compound & symmetry & functional & result \\
\hline
ordered W0.5Mo0.5Te2 & P-6m2 & rVV10 & elastic stiffness constant C33 50.45 GPa; elastic stiffness constant C44 16.80 GPa; ν (Hill average) 0.221 \\
Sn3S5Se & P3m1 & DFT-LDA & elastic stiffness constant C33 33.67 GPa; elastic stiffness constant C44 13.33 GPa; ν (Hill average) 0.248 \\
NbWS2Se2 & P3m1 & GFN1-xTB (tight binding) & elastic stiffness constant C33 108.7 GPa; elastic stiffness constant C44 4.61 GPa \\
BeTeO4 & I-4 & GGA-PBEsol & elastic stiffness constant C33 41.20 GPa; elastic stiffness constant C44 16.80 GPa; ν (Hill average) 0.188; polycrystalline longitudinal sound velocity 3.466 km/s; transverse acoustic velocity vT in polycrystalline form 2.149 km/s; elastic Debye temperature θD 286.3 K \\
LiSrGaP2 & I-4m2 & GGA-PBEsol & elastic stiffness constant C33 106.3 GPa; elastic stiffness constant C44 15.20 GPa; ν (Hill average) 0.291; polycrystalline longitudinal sound velocity 4.972 km/s; transverse acoustic velocity vT in polycrystalline form 2.701 km/s; elastic Debye temperature θD 334.9 K \\
germanium diselenide (GeSe2) & P-3m1 & rVV10 & elastic stiffness constant C33 26.82 GPa; elastic stiffness constant C44 6.44 GPa \\
Ni2Sn & P6_3/mmc & GGA-PBEsol & elastic stiffness constant C33 310.9 GPa; elastic stiffness constant C44 30.13 GPa; ν (Hill average) 0.382; polycrystalline longitudinal sound velocity 4.840 km/s; transverse acoustic velocity vT in polycrystalline form 2.118 km/s; elastic Debye temperature θD 299.3 K \\
Sc2O2Se & I4/mmm & GGA-PBEsol & elastic stiffness constant C33 183.6 GPa; elastic stiffness constant C44 9.06 GPa \\